Computed values

compound  symmetry  functional  result
AgGaAl₄S₈  P4̄2m  r²SCAN  Ag-projected mean phonon frequency 72 cm⁻¹; Ga-projected mean phonon frequency 183 cm⁻¹; Al-projected mean phonon frequency 324 cm⁻¹; S-projected mean phonon frequency 262 cm⁻¹
LiU₃O₈  Amm2  r2SCAN+U  Li-projected mean phonon frequency 375 cm⁻¹; U-projected mean phonon frequency 148 cm⁻¹; O-projected mean phonon frequency 352 cm⁻¹
BaS₃  P2₁2₁2  r2SCAN+rVV10  Ba-projected mean phonon frequency 79 cm⁻¹; S-projected mean phonon frequency 216 cm⁻¹
ErScS3  Pnma  r²SCAN  Er-projected mean phonon frequency 92 cm⁻¹; Sc-projected mean phonon frequency 222 cm⁻¹; S-projected mean phonon frequency 238 cm⁻¹
KTlCl4  I41/a  r2SCAN+rVV10  K-projected mean phonon frequency 112 cm⁻¹; Tl-projected mean phonon frequency 79 cm⁻¹; Cl-projected mean phonon frequency 148 cm⁻¹
half-Heusler TiCoSb  F4̄3m  r²SCAN  Ti-projected mean phonon frequency 238 cm⁻¹; Co-projected mean phonon frequency 230 cm⁻¹; Sb-projected mean phonon frequency 164 cm⁻¹
normal spinel Mg₂TiO₄  Fd3̄m  r²SCAN  Mg-projected mean phonon frequency 339 cm⁻¹; Ti-projected mean phonon frequency 373 cm⁻¹; O-projected mean phonon frequency 455 cm⁻¹
ABW-type LiZnAsO₄·H₂O  -  r²SCAN  Li-projected mean phonon frequency 429 cm⁻¹; Zn-projected mean phonon frequency 185 cm⁻¹; H-projected mean phonon frequency 1669 cm⁻¹; As-projected mean phonon frequency 330 cm⁻¹; O-projected mean phonon frequency 441 cm⁻¹
Li₂GeO₃  Cmc2₁  r²SCAN  Li-projected mean phonon frequency 419 cm⁻¹; Ge-projected mean phonon frequency 293 cm⁻¹; O-projected mean phonon frequency 465 cm⁻¹
SrCa2S3  P-3m1  r²SCAN  Sr-projected mean phonon frequency 127 cm⁻¹; Ca-projected mean phonon frequency 180 cm⁻¹; S-projected mean phonon frequency 210 cm⁻¹
Sc2Al  P63/mmc  r²SCAN  Sc-projected mean phonon frequency 172 cm⁻¹; Al-projected mean phonon frequency 230 cm⁻¹
Cu4ZnFeGe2S8  Amm2  r²SCAN  Cu-projected mean phonon frequency 122 cm⁻¹; Zn-projected mean phonon frequency 142 cm⁻¹; Fe-projected mean phonon frequency 177 cm⁻¹; Ge-projected mean phonon frequency 200 cm⁻¹; S-projected mean phonon frequency 276 cm⁻¹
SnVO₂  C2/m  r2SCAN+U  phonon band center 295 cm⁻¹; Debye temperature θ_D from the average phonon frequency 566 K; largest phonon band gap 0 cm⁻¹; zero-point energy 54.9 meV atom⁻¹; gravimetric heat capacity at constant volume (298 K) 0.408 J/g·K
Ba3Nb2O7  I4/mmm  r²SCAN  phonon band center 285 cm⁻¹; Debye temperature θ_D from the average phonon frequency 547 K; largest phonon band gap 0 cm⁻¹; zero-point energy 53.1 meV atom⁻¹; gravimetric heat capacity at constant volume (298 K) 0.351 J/g·K
SrInAs  Pnma  r2SCAN+rVV10  phonon band center 114 cm⁻¹; Debye temperature θ_D from the average phonon frequency 219 K; largest phonon band gap 16 cm⁻¹; zero-point energy 21.2 meV atom⁻¹; gravimetric heat capacity at constant volume (298 K) 0.262 J/g·K
Cd₄OS₃  Pmn2₁  r²SCAN  Cd-projected mean phonon frequency 103 cm⁻¹; O-projected mean phonon frequency 387 cm⁻¹; S-projected mean phonon frequency 246 cm⁻¹
HgSnSe  P3m1  r2SCAN+rVV10  phonon band center 77 cm⁻¹; Debye temperature θ_D from the average phonon frequency 148 K; largest phonon band gap 0 cm⁻¹; zero-point energy 14.4 meV atom⁻¹; gravimetric heat capacity at constant volume (298 K) 0.185 J/g·K
Na₄PbO₄  P1̄  r²SCAN  Na-projected mean phonon frequency 200 cm⁻¹; Pb-projected mean phonon frequency 121 cm⁻¹; O-projected mean phonon frequency 344 cm⁻¹
MnZrTe₃  P2₁/m  r2SCAN+rVV10  phonon band center 121 cm⁻¹; Debye temperature θ_D from the average phonon frequency 233 K; largest phonon band gap 0 cm⁻¹; zero-point energy 22.6 meV atom⁻¹; gravimetric heat capacity at constant volume (298 K) 0.228 J/g·K
SrPd  Cmcm  r²SCAN  phonon band center 95 cm⁻¹; Debye temperature θ_D from the average phonon frequency 181 K; largest phonon band gap 0 cm⁻¹; zero-point energy 17.6 meV atom⁻¹; gravimetric heat capacity at constant volume (298 K) 0.252 J/g·K
Sr₄Zr₄O₁₁  P1  r²SCAN  Sr-projected mean phonon frequency 123 cm⁻¹; Zr-projected mean phonon frequency 222 cm⁻¹; O-projected mean phonon frequency 366 cm⁻¹
Ba₂CuO₂Cl  R3̄m  r²SCAN  Ba-projected mean phonon frequency 96 cm⁻¹; Cu-projected mean phonon frequency 170 cm⁻¹; O-projected mean phonon frequency 366 cm⁻¹; Cl-projected mean phonon frequency 126 cm⁻¹
LaAuO3  Pbcm  r²SCAN  La-projected mean phonon frequency 132 cm⁻¹; Au-projected mean phonon frequency 153 cm⁻¹; O-projected mean phonon frequency 417 cm⁻¹
SrCa₂WN₄  Pbca  r²SCAN  Sr-projected mean phonon frequency 122 cm⁻¹; Ca-projected mean phonon frequency 217 cm⁻¹; W-projected mean phonon frequency 203 cm⁻¹; N-projected mean phonon frequency 468 cm⁻¹
CaNi₂O₄  P2/c  r2SCAN+U  Ca-projected mean phonon frequency 222 cm⁻¹; Ni-projected mean phonon frequency 306 cm⁻¹; O-projected mean phonon frequency 445 cm⁻¹
BiCd₂SbO₆  R3  r²SCAN  Bi-projected mean phonon frequency 104 cm⁻¹; Cd-projected mean phonon frequency 125 cm⁻¹; Sb-projected mean phonon frequency 229 cm⁻¹; O-projected mean phonon frequency 388 cm⁻¹
Y₂Co(SO₄)₂(TeO₃)₂  P1̄  r2SCAN+U  Y-projected mean phonon frequency 181 cm⁻¹; Co-projected mean phonon frequency 214 cm⁻¹; Te-projected mean phonon frequency 183 cm⁻¹; S-projected mean phonon frequency 687 cm⁻¹; O-projected mean phonon frequency 474 cm⁻¹
Al₂CS  I4̄2d  r²SCAN  Al-projected mean phonon frequency 345 cm⁻¹; C-projected mean phonon frequency 640 cm⁻¹; S-projected mean phonon frequency 285 cm⁻¹
Li2MnSiO4  Pc  r2SCAN+U  Li-projected mean phonon frequency 413 cm⁻¹; Mn-projected mean phonon frequency 203 cm⁻¹; Si-projected mean phonon frequency 578 cm⁻¹; O-projected mean phonon frequency 481 cm⁻¹
beta-Na2S2  P63/mmc  r²SCAN  Na-projected mean phonon frequency 160 cm⁻¹; S-projected mean phonon frequency 196 cm⁻¹
monoclinic CrI₃  -  r2SCAN+U+rVV10  Cr-projected mean phonon frequency 208 cm⁻¹; I-projected mean phonon frequency 89 cm⁻¹
Sr₅(PO₄)₃Cl  P6₃/m  r²SCAN  Sr-projected mean phonon frequency 135 cm⁻¹; P-projected mean phonon frequency 641 cm⁻¹; O-projected mean phonon frequency 481 cm⁻¹; Cl-projected mean phonon frequency 166 cm⁻¹